First-principles data

DFT (PBE) predicts that Mg$_4$Cu$_3$AuSn$_4$ (P$\bar{4}$3m) (remark: doubtful) has an energy of mixing from MgCuSn and MgAuSn in the F-43m structure of -0.764 meV/atom.